Calculated properties

Ga2CdSiP4 (I-4) was studied in r²SCAN, where its mass per unit volume equals 4.04 g/cm³, its energy relative to competing phases equals 41 meV atom⁻¹ and its E_coh equals 3.49 eV/atom. Within r2SCAN+U, FeMnO3 (P-1) is found to have a mass per unit volume of 5.17 g/cm³ and an energy relative to competing phases of 24 meV atom⁻¹. Measurements on FeMnO3 (bixbyite, Ia-3) find a density of 4.945 g/cm³.